First-principles data

At the r²SCAN+rVV10 level, the reaction O-H* + BCl3 + pyridine → O-BCl2* + pyridine·HCl (first ligand exchange) on α-cristobalite SiO2(101) with 4.9 single silanols per nm² (1.63 nm² cell) (remark: not checked against measurements) shows a coadsorption energy of the two molecules before reaction (negative when bound) of -2.28 eV, a ΔE$_{rxn}$ (separated reactants → separated products) of -1.17 eV, a pre-desorption reaction energy E$_{rxn}$ (vs. separated reactants) of -2.62 eV and an energy required to desorb the gaseous product of 1.45 eV.
According to RPBE//r²SCAN+rVV10, the etch step (*Si)2(*SiH)Si(NH2) + HF(g) + HF(g) → (*Si)(*SiH)SiF(NH2) + *SiH + HF(g) (HF breaking the Si-Si back bond, with a second HF as the proton's relay) on Si(100)-(2×1) surface with one NH$_2$ and one H per dimer (all NH$_2$ on the same side of the dimer row) (1.18 nm² supercell) (remark: not checked against measurements) has a coadsorption energy E$_{coads}$ of both reactant molecules (negative = bound) of -0.94 eV, a ΔE (separated reactants → separated products) of -0.16 eV, a reaction energy E$_{rxn}$ (separated reactants to separated products, best of the sites sampled) of -0.33 eV and an energy change on forming the adsorbed products from the separated reactants of -0.33 eV.
According to HSE06-D3(BJ)//r²SCAN+rVV10, the etch step (*N)2(*NH)Si(CH3) + HF(g) + H2O(g) → (*N)2SiF(CH3)···*NH2 + H2O(g) (HF adding across the Si-N back bond (to *NH), with H2O as the proton's relay) on β-Si$_3$N$_4$(0001) with surface group densities of 6.0 nm⁻² for NH$_2$ and 6.0 nm⁻² for NH (1.50 nm² supercell) (remark: not checked against measurements; a proton is already shared or passed in the adsorbed state) has a coadsorption energy E$_{coads}$ of both reactant molecules (negative = bound) of -1.28 eV.
According to ωB97M-V//r²SCAN+rVV10, the etch step *Zn + *SH + HF(g) + H2O(g) → *Zn-F + H2O(g) + H2S(g) (HF turning SH into H2S, with H2O as the proton's relay) on zinc-blende ZnS(110) with one H$_2$S per top-layer Zn, one third dissociated into SH and H (surface unit cell of 1.22 nm²) (remark: not checked against measurements; the reference surface relaxed to a lower form) has a coadsorption energy of the two molecules before reaction (negative = bound) of -1.11 eV and a reaction energy ΔE = E(separated products) − E(separated reactants), best site found of 0.20 eV.
According to r²SCAN+rVV10, the etch step *Ga + *OH + HF(g) + NH3(g) → *Ga-F + H2O(g) + NH3(g) (HF turning OH into H2O, with NH3 as the proton's relay) on slab of GaN(0001) passivated with OH on ¾ of its uppermost Ga atoms and H$_2$O on the remaining ¼ (surface unit cell of 1.05 nm²) (remark: not checked against measurements; the polar slab has an unscreened field; the surface is metastable, as it has a lower form) has a coadsorption energy of the two molecules before reaction (negative = bound) of -1.30 eV, a ΔE$_{rxn}$ (separated reactants → separated products) of -0.29 eV, a reaction energy ΔE = E(separated products) − E(separated reactants), best site found of -0.35 eV, an energy of the adsorbed product state with respect to the separated reactants of -1.40 eV and a ΔE$_{des}$ for both gaseous products of 1.11 eV.
At the RPBE//r²SCAN+rVV10 level, the etch step (*Ge)2(*SiH)Ge(OH) + H2O(g) + H2O(g) → (*Ge)(*SiH)Ge(OH)2 + *GeH + H2O(g) (H2O breaking the Ge-Ge back bond, with a second H2O as the proton's relay) on (2×1)-reconstructed Si$_{0.5}$Ge$_{0.5}$(100) surface with each dimer atom terminated by one hydrogen atom (1.22 nm² supercell) (remark: not checked against measurements; one random arrangement of the alloy) shows a coadsorption energy E$_{coads}$ of both reactant molecules (negative = bound) of -0.10 eV, a ΔE (separated reactants → separated products) of 0.78 eV, an energy change on forming the adsorbed products from the separated reactants of 0.79 eV and an E$_{des}$ of the gaseous product of -0.01 eV.